Compound; Space group; Case; Functional; Remark; Result; experiment
sulvanite-type copper niobium sulfide; -; -; r2SCANh; -; theoretical VBM–CBM gap 2.50 eV; -
MnO7S2; C2, No. 5; -; r2SCAN+U; -; net magnetization 0.00 μ_B/atom; -
A15 SiW3; -; -; DFT-PBE; -; "shear modulus G 138 GPa; Young's modulus 354 GPa"; -
RbAuSe2; C2/m; -; DFT-HSE06; -; theoretical VBM–CBM gap 0.58 eV; -
Cl6Sn2Zn; P2/c, No. 13; -; r2SCAN+rVV10; -; "density 3.40 g/cm³; signed distance to the hull of all other phases (positive above) 34 meV atom⁻¹; cohesive energy Ec 3.08 eV/atom"; -
Na2Ni3RuO8; C2/m; -; r2SCAN+U; -; "density 4.59 g/cm³; signed distance to the hull of all other phases (positive above) 55 meV atom⁻¹"; -
As6Lu4Pt7; Im-3m, No. 229; -; DFT-r2SCAN; -; theoretical VBM–CBM gap 0.00 eV; -
La2O6W; Ccce, No. 68; -; DFT-PBE; -; "density 6.71 g/cm³; signed distance to the hull of all other phases (positive above) 14 meV atom⁻¹; cohesive energy Ec 6.97 eV/atom"; -
spinel cadmium indate; Fd-3m, No. 227; NM calculation; DFT-r2SCAN; -; "density 6.92 g/cm³; cohesive energy Ec 4.16 eV/atom"; CdIn2O4 (spinel, Fd-3m): density 6.92 g/cm³ (powder)
Cs3Li2Mn3Se6; F222, No. 22; -; DFT-r2SCAN; the magnetic order is undecided; "largest site-resolved magnetic moment 4.20 μB; volume magnetization μ0M 0.41 T; magnitude of the spin polarisation of the Fermi-level density of states 100 %; energy gain of the FM state over the most stable alternative spin configuration 1.1 meV per magnetic atom"; -
Ti3AgN; Cmcm; -; DFT-r2SCAN; -; "density 6.19 g/cm³; cohesive energy Ec 5.18 eV/atom; DOS(EF) 0.776 per eV per atom"; -
Br6Cs2Si; Fm-3m, No. 225; -; r2SCAN+rVV10; -; "density 4.36 g/cm³; signed distance to the hull of all other phases (positive above) 14 meV atom⁻¹; cohesive energy Ec 3.09 eV/atom"; -
Li4O5W; I4, No. 79; -; DFT-r2SCAN; -; ΔEf -2.36 eV/atom; -
Li2Ni3F12; P2; -; DFT-r2SCAN; -; V/N 10.6 Å³/atom; -
SrIrSi3; I4mm; -; DFT-r2SCAN; -; ΔEf -0.65 eV/atom; -
KTe2Y; R-3m, No. 166; -; DFT-HSE06; -; theoretical direct gap Eg^dir 3.04 eV; -
I4KrMnNa2; I-42m, No. 121; -; DFT-r2SCAN; -; V/N 43.7 Å³/atom; -
BrClCs6Po2; P4mm, No. 99; -; r2SCAN+rVV10; -; ΔEf -1.52 eV/atom; -
SrLu2ZrO6; R3; -; DD-r2SCANH with spin-orbit coupling; -; DD-r²SCANH direct–fundamental gap difference Eg,dir − Eg 0.00 eV; -
Ba6Cr5SiO16; R3; -; DFT-HSE06; -; ΔEf -2.64 eV/atom; -
Br4NbSe4Si; P-1, No. 2; -; DFT (LDA); -; density 4.54 g/cm³; -
B2BeO4; Cmc2_1, No. 36; -; DFT-HSE06; -; theoretical direct gap Eg^dir 9.92 eV; -
BaFe3MnO7; Cc, No. 9; -; r2SCAN+U; -; "average altermagnetic spin splitting 0.007 eV; maximum altermagnetic splitting ΔE_max 0.03 eV"; -
CuSnTh; I4_1md, No. 109; -; PBE, from the elastic constants; -; "compressional wave speed in the polycrystal 3.99 km s⁻¹; polycrystalline shear wave velocity vs 2.15 km s⁻¹; Debye characteristic temperature from elastic data 247 K"; -